Simulation summary

orthorhombic Ba2Al3NiGe4 (C222) by PET-OMat-S (machine-learned potential) => ΔHf -0.40 eV per atom
monoclinic Ca3Nb2O8 (C2/m) by MACE-MPA-0 (machine-learned potential) => ΔHf -3.05 eV per atom
HfZrCu2 (P4mm) by r²SCAN => ΔHf -0.14 eV per atom
monoclinic ZnSiAsSb (Cc) by GGA-PBEsol => ΔHf -0.04 eV per atom
trigonal Hg3Ga3Te2SeI3 (P31m) by PBEsol+D4 => ΔHf -0.40 eV per atom
K3Na2AgTe3 (Amm2) by GGA-PBEsol => ΔHf -0.82 eV per atom
YZrCu2Al2 (P-6m2) by LDA => ΔHf -0.44 eV per atom
cubic TiAgCu2 (Fm-3m) by PET-OMAD-S (machine-learned potential) => ΔHf -0.03 eV per atom
tetragonal LaRh2AsP (I4mm) by r²SCAN => ΔHf -1.10 eV per atom
LiBaF3 (Pm-3m) by GGA-PBEsol => ΔHf -3.55 eV per atom
rhombohedral Sr2OS (R-3m) by RPA@r²SCAN => ΔHf -2.68 eV per atom
rhombohedral Be2Zn3Se3Te2 (R3m) by GGA-PBEsol => ΔHf -0.53 eV per atom